hydrogen outdiffusion at the aluminum (111) surface, neglecting tunneling effects, 2.0 hydrogen atoms per square nanometer, reaching the best surface site from the best buried site no deeper than 2.15 Å by rev-vdW-DF2 + harmonic transition-state theory -> log10 of the rate coefficient in 1/s at 200 °C 12.1, log10 of the rate coefficient in 1/s at 300 °C 12.3, log10 of the rate coefficient in 1/s at 400 °C 12.5
outward diffusion of H at the Pd(100) surface, 1.6 H atoms/nm², from its most stable site up to 2.15 Å deep to that on the surface, no tunneling by BEEF-vdW + harmonic transition-state theory on rescaled rev-vdW-DF2 geometries and vibrations -> log10 of the rate coefficient in 1/s at 200 °C 12.8, log10 of the rate coefficient in 1/s at 300 °C 12.9, log10 of the rate coefficient in 1/s at 400 °C 13.0